Simulation summary

SOGGA run on TaMo15 (Pm-3m), Pb_Mo (site 2 of 4), on 1 of 30 sublattice sites (remark: doubtful: it includes the strain energy of another functional's geometry) finished: ΔE_sub = 2.06 eV
PBEsol run on Zr2Fe3Si (P63/mmc) finished: heat of formation = -0.60 eV per atom
HSE06 run on PtNiGa(110) surface (C2/m), 10.2 Å thick film finished: density of states within about 0.2 eV of the Fermi energy = 0.353 states/eV per atom
r2SCAN+SOC run on WMo11 (Immm), neutral W_Mo (site 2 of 5), Mo-rich environment, 24 atoms per supercell finished: defect formation energy = 0.02 eV
r2SCAN+rVV10 run on InGaTe2, Pb substituting for In in a sheet, 1 in 9 (remark: doubtful: it includes the strain energy of another functional's geometry) finished: ΔE_sub = 1.26 eV
N12-SX run on MgScGa (F-43m), (110) surface, 9.0 Å film finished: electron affinity = 3.57 eV
HSE06 run on Ca2PtAl3 (P63/mmc), neutral Al vacancy, 36-atom cell finished: density of states within about 0.4 eV of the Fermi energy = 0.307 states/eV per atom
rVV10 run on SnPtS2Te2 (Pm), neutral Te_i, simulation box of 24 atoms finished: density of states within about 0.4 eV of the Fermi energy = 0.394 states/eV per atom
PBEsol run on CaLaIr4AsP3 (Imm2) finished: cell volume per atom = 17.6 Å3/atom
r2SCAN run on Sr2Pt3InGe4 (P-4m2), neutral Vac_Sr, simulation box of 30 atoms finished: average nearest-neighbor outward relaxation at the defect site = -0.026 angstrom, displacement d_max of the most displaced host atom = 0.163 angstrom
PBEsol run on SrZnC2O6 (R-3) finished: G_Hill = 31.32 GPa, VRH-averaged elastic modulus E = 84.49 GPa, second-order elastic constant C11 = 176.3 GPa, second-order elastic constant C12 = 87.74 GPa
rVV10 run on Ca3IrAl3Si2 (P-62m) (remark: doubtful) finished: density of states within about 0.2 eV of the Fermi energy = 0.685 states/eV per atom
HSE06 run on RbBeF3 (P212121), neutral Vac_F (site 3 of 3), vs. pure elements, 40 atoms/cell finished: defect formation energy = 6.95 eV
r2SCAN+D3(BJ) run on hexagonal W2N3, nanosheet, layer number N = 1 finished: heat of formation = -0.16 eV per atom
r2SCAN run on SrPbBaBN3 (I4/mmm) finished: mass density = 6.045 g/cm³, average nearest-neighbor distance ⟨d_NN⟩ = 1.983 angstrom, cell parameter a = 5.692 angstrom, length of lattice vector c = 16.45 angstrom, average distance from Sr to the nearest atom = 2.455 angstrom, average distance from Pb to the nearest atom = 2.260 angstrom
r2SCAN run on CaPd2Sn (Pna21), (100) surface, 7.5 Å film finished: specific surface energy = 0.98 J m⁻²
vdW-DF-C09 run on RuIr2Si2 (P-3m1) (remark: doubtful: it includes the strain energy of another functional's geometry) finished: heat of formation = -0.50 eV per atom
HSE06 run on zincblende GaSb (F-43m), Ta_Ga, x_Ta = 12.5% (remark: doubtful: the cell isn't fully relaxed) finished: calculated widest DOS gap near the Fermi level E_F = 0.301 eV, calculated electronic gap between occupied and empty levels = 0.301 eV, total spin magnetic moment of the cell = 2 μ_B, maximum site-projected spin moment = 1.271 μ_B [experimental value: undoped GaSb (zincblende, F-43m): band gap = 0.75 eV (300 K, direct)]
HSE06 run on SrPd2Ga(10-10) surface (P63/mmc), 11.3 Å thick film finished: E_vac − E_F = 3.29 eV
PBEsol run on MgV5Ru6, slab cut parallel to the (001) plane, approximately 13 Å thick, {110} in cubic notation, with nickel replacing the outermost ruthenium finished: E_vac − E_F = 4.41 eV
PBEsol run on MoCo3(100) surface (Pmmn), 4.0 Å thick film finished: density of states within about 0.2 eV of the Fermi energy = 1.103 states/eV per atom, near-E_F spin polarization = -39.89 %, maximum site-projected spin moment = 1.038 μ_B
MACE-MPA-0 (machine-learned potential) run on B4P3N (Imm2) (remark: doubtful: it includes the strain energy of another functional's geometry) finished: heat of formation = -0.11 eV per atom
MACE-MPA-0 (machine-learned potential) run on MnP-type MoAs (Pnma) finished: G_Hill = 107.0 GPa, VRH-averaged elastic modulus E = 271.5 GPa, Voigt-Reuss-Hill Poisson ratio ν_VRH = 0.269, v_L (polycrystal) = 6.217 km s⁻¹, v_t (polycrystal) = 3.497 km s⁻¹, Debye temperature from elastic wave velocities = 457.7 K
LDA run on In2Al2NP3 (P3m1), neutral N_P (next to 4 Al), vs. pure elements, 32 atoms/cell (remark: doubtful: it includes the strain energy of another functional's geometry) finished: defect formation energy = -0.11 eV
r2SCAN run on Mn3Ge(311) surface (Pm-3m), 4.3 Å thick film (remark: doubtful: this method may have relaxed the cell to another structure than the given one) finished: maximum site-projected spin moment = 4.199 μ_B
HSE06 run on SnPtO4(110) surface (I41md), 4.6 Å thick film finished: average nearest-neighbor distance ⟨d_NN⟩ = 1.958 angstrom, separation of the film's two opposite outermost atomic planes = 4.295 angstrom, closest atom–atom distance = 1.939 angstrom
AM05 run on alpha-B, Sn_B (6-fold site), on 1 of 48 sublattice sites (remark: doubtful: it includes the strain energy of another functional's geometry) finished: ΔE_sub = 7.36 eV
r2SCAN run on RuRh2Pd(11-20) surface (R-3m), 5.4 Å thick film finished: average nearest-neighbor distance ⟨d_NN⟩ = 2.557 angstrom, separation of the film's two opposite outermost atomic planes = 4.088 angstrom, closest atom–atom distance = 2.507 angstrom
PBEsol run on ordered Ba0.5Ca0.5As (P-6m2) finished: G_Hill = 24.29 GPa, VRH-averaged elastic modulus E = 61.33 GPa, second-order elastic constant C11 = 73.65 GPa, second-order elastic constant C12 = 34.21 GPa, second-order elastic constant C13 = 24.52 GPa, second-order elastic constant C33 = 74.06 GPa
rev-vdW-DF2 run on PtS2 (P63mc), sheet, 2 layers finished: energy of cleavage = 0.36 J m⁻²
r2SCAN run on Ge6SSe3Te2 (P3m1), neutral Vac_Te (site 2 of 2), vs. pure elements, 36 atoms/cell finished: defect formation energy = 2.33 eV
HSE06 run on Pt15SbS16 (C2) finished: calculated widest DOS gap near the Fermi level E_F = 0.542 eV, calculated electronic gap between occupied and empty levels = 0.000 eV